Calculated properties

With DFT-PBEsol, we obtain for the (11-20) facet of Th2N2S [#164] (4.0 Å film) an E_vac − E_CBM of 2.41 eV.
With hybrid DFT (HSE06), we obtain for the (10-10) facet of CaCuBi [#186] (4.0 Å film) an E_vac − E_CBM of 3.10 eV.
Calculations on the (100) surface of Cd3STe2 [Imm2] (11.1 Å film) with DFT-PBEsol yield an E_vac − E_CBM of 4.10 eV.
Calculations on the (0001) facet of InSnI3 [#148] (7.8 Å film) with EV93 yield an E_vac − E_CBM of 2.37 eV.
Calculations on the (010) surface of Ca5As4P4 [C2/m] (6.0 Å film) with DFT (r2SCAN) yield an E_vac − E_CBM of 2.06 eV.
With HSE06+D3, we obtain for an isolated sheet of La2SnI2 [#164] (2 layers) an E_vac − E_CBM of 4.16 eV.
Calculations on the (001) facet of TlI3 (thallous triiodide) [#62] (19.1 Å film) with hybrid DFT (HSE06) yield an E_vac − E_CBM of 4.12 eV.
Calculations on a sheet of BaBi2O4 [R-3m] (3 layers) with rVV10 yield an E_vac − E_CBM of 2.46 eV.
With rev-vdW-DF2, we obtain for an isolated sheet of Ge2AlTaO6 [#146] (1 layer) an E_vac − E_CBM of 3.11 eV.
With hybrid DFT (HSE06), we obtain for the (110) facet of ordered Ga0.5Al0.5Sb [#122] (13.0 Å film) an E_vac − E_CBM of 3.87 eV.
With DFT (r2SCAN), we obtain for the (110) facet of Pb2HgO2Cl2 [#12] (7.3 Å film) an E_vac − E_CBM of 3.62 eV.
Calculations on the (110) facet of Ga2SiS [#122] (5.9 Å film) with r2SCAN+D3(BJ)-ATM yield an E_vac − E_CBM of 4.81 eV.
Calculations on the (010) facet of ordered GeSe0.5Te0.5 [#8] (10.1 Å film) with DFT-PBEsol yield an E_vac − E_CBM of 4.24 eV.
With DFT (r2SCAN), we obtain for the (001) surface of Ba2SnTe3 [C2/c] (9.0 Å film) an E_vac − E_CBM of 2.00 eV.
Calculations on the (11-20) surface of Cd4HgS2Se3 [R3m] (8.5 Å film) with HSE12 yield an E_vac − E_CBM of 4.08 eV.
Calculations on the (10-10) facet of GaAl2As3 [#186] (3.5 Å film) with PBEsol+D3(BJ) yield an E_vac − E_CBM of 3.34 eV.
Calculations on a sheet of ZrTiSnS6 with DFT-PBEsol yield an E_vac − E_CBM of 5.91 eV.
Calculations on the (010) facet of Pb5SnS6 [#12] (18.7 Å film) with r2SCAN+rVV10 yield an E_vac − E_CBM of 3.93 eV.
With HSE03, we obtain for the (110) surface of SrYAgSSe2 [Cmcm] (7.8 Å film) an E_vac − E_CBM of 2.89 eV.
Calculations on the neutral sulfur vacancy (VS) (site 3 of 5) in a sheet of Hf2TiS5Se (27-atom cell) with hybrid DFT (HSE06) yield an E_vac − E_CBM of 5.00 eV.
Calculations on the (100) facet of ordered Cd0.5Zn0.5Se [#31] (8.2 Å film) with optPBE-vdW yield an E_vac − E_CBM of 4.43 eV.
Calculations on the (010) facet of Bi3InS6 [#11] (6.0 Å film) with DFT (r2SCAN) yield an E_vac − E_CBM of 4.28 eV.
Calculations on an isolated sheet of ZrTeSe4 [#10] (1 layer) with DFT (LDA) yield an E_vac − E_CBM of 4.94 eV.
Calculations on the (010) facet of YBiO4 [#15] (16.6 Å film) with vdW-DF-C09 yield an E_vac − E_CBM of 5.97 eV.